First-principles data

With r2SCAN+rVV10//rev-vdW-DF2, we obtain for the bond-breaking step RuOF* → RuO* + F* on nitrogen-precovered ruthenium (0001), 5.9 N nm⁻² (lateral cell area: 1.02 nm²) (remark: the same calculation in rev-vdW-DF2 missed its lab check on clean surfaces' barriers; the barrier may be too high, as the path starts above the reactants' lowest state) a reaction barrier measured from the adsorbed reactant of 1.16 eV, a reverse activation barrier from the separately adsorbed products of 1.21 eV and an ETS(covered) − ETS(clean), both relative to the gas phase of 1.39 eV.
Calculations on the surface reaction NH2_ads → NH_ads + H_ads on single-crystal Cu(111) with rev-vdW-DF2 (remark: this method missed its lab check) yield a reaction barrier measured from the adsorbed reactant of 1.43 eV.
With RPBE//rev-vdW-DF2, we obtain for the surface reaction CH3C(CH3)OH_ads → CH3C(CH2)OH_ads + H_ads on single-crystal Mo(110) a reaction barrier measured from the adsorbed reactant of 0.39 eV.
With RPBE//rev-vdW-DF2, we obtain for the surface reaction Ir(CH2CHCH2)_ads → Ir(CH2CHCH)_ads + H_ads on single-crystal Ir(211) a reaction barrier measured from the adsorbed reactant of 0.68 eV.
Calculations on the reaction HMe-amd* → Me-amd* + H* on Rh(111) (HMe-amd: N,N'-dimethylacetamidine, Me-amd: N,N'-dimethylacetamidinate) with r2SCAN+rVV10//rev-vdW-DF2 (remark: the same calculation in rev-vdW-DF2 missed its lab check; the slab's lower magnetic state isn't used) yield a reaction barrier measured from the adsorbed reactant of 0.78 eV and an energy of the activated complex relative to the reactant in the gas phase of -1.62 eV.
With rev-vdW-DF2, we obtain for the reaction SiH3CH2CHCH2* → SiH2CH2CHCH2* + H* on Co/Si-terminated CoSi(100) (remark: this method missed its lab check; the barrier may be too low, as DFT didn't follow the whole path; it probably has a faster way to split) a reaction barrier measured from the adsorbed reactant of 0.24 eV and an energy of the activated complex relative to the reactant in the gas phase of -1.98 eV.
Calculations on the reaction CH3CH2CH2CH3* → CH3CH2CH2CH2* + H* on Si-terminated hexagonal MoSi2(10-11) with rev-vdW-DF2 (remark: this method missed its lab check) yield a reaction barrier measured from the adsorbed reactant of 1.50 eV and an energy of the activated complex relative to the reactant in the gas phase of 1.09 eV.
With RPBE//rev-vdW-DF2, we obtain for AlF2I_ads → AlFI_ads + F_ads on aluminum-terminated Al3Ta(110) a reaction barrier measured from the adsorbed reactant of 0.72 eV and an energy of the activated complex relative to the reactant in the gas phase of -1.04 eV.
Calculations on SiH2Cl2* dissociation to SiHCl2* + H* over Br-precovered (8.8 nm⁻²), Si-terminated C54-TiSi2(111) (lateral cell area: 1.36 nm²) with optB88-vdW//rev-vdW-DF2 (remark: the same calculation in rev-vdW-DF2 missed its lab check on clean surfaces' barriers; the surface itself rearranges; the layer rearranges into a lower form than its reference; the layer has a lower arrangement that the search missed; counts from the reactant's rearranged layer; the top may be too high, as its layer is in a higher form than the reactant's; the search may have missed a lower arrangement of the layer; may include a further rebuilding of the surface; the layer is metastable) yield a reaction barrier measured from the adsorbed reactant of 1.92 eV.
With rev-vdW-DF2, we obtain for the reaction CH3N* → CH3* + N* on Si-terminated IrSi(011) (axes b < a < c) (remark: this method missed its lab check) a reaction barrier measured from the adsorbed reactant of 2.08 eV.
Calculations on the surface reaction Al(N(CH3)2)(Cp)(ads) → Al(Cp)(ads) + N(CH3)2(ads) on NiAl(110) with Al/Ni termination with r2SCAN+rVV10//rev-vdW-DF2 (remark: the same calculation in rev-vdW-DF2 missed its lab check) yield a reaction barrier measured from the adsorbed reactant of 0.74 eV.
Calculations on CHC* → CH* + C* on Al/Rh-terminated RhAl(110) with RPBE//rev-vdW-DF2 yield a reaction barrier measured from the adsorbed reactant of 2.22 eV.
With RPBE//rev-vdW-DF2, we obtain for the reaction Mo(NH)F* → Mo(NH)* + F* on Mo/N-terminated β-Mo2N(001) a reaction barrier measured from the adsorbed reactant of 1.32 eV.
With optB88-vdW//rev-vdW-DF2, we obtain for the reaction SiCl2N(CH3)2* → N(CH3)2* + SiCl2* on Si-terminated CoSi2(111) (remark: the same calculation in rev-vdW-DF2 missed its lab check) a reaction barrier measured from the adsorbed reactant of 0.75 eV.
Calculations on SiHCH3* dissociation into CH3* + SiH* on the silicon-terminated (210) surface of TiSi (b < c < a setting) with optB88-vdW//rev-vdW-DF2 (remark: the same calculation in rev-vdW-DF2 missed its lab check) yield a reaction barrier measured from the adsorbed reactant of 1.24 eV.
Calculations on the reaction Ti(NH2)Cl3* → TiCl3* + NH2* on N/Ti-terminated TiN(100) with rev-vdW-DF2 (remark: this method missed its lab check) yield a reaction barrier measured from the adsorbed reactant of 1.78 eV.
Calculations on the surface reaction SiF2I* → SiF2* + I* on the Ni-terminated δ-Ni2Si(100) surface (axes b < a < c) with optB88-vdW//rev-vdW-DF2 (remark: the same calculation in rev-vdW-DF2 missed its lab check; a bond is so stretched that an adsorbate may be little more than its pieces) yield a reaction barrier measured from the adsorbed reactant of 0.20 eV.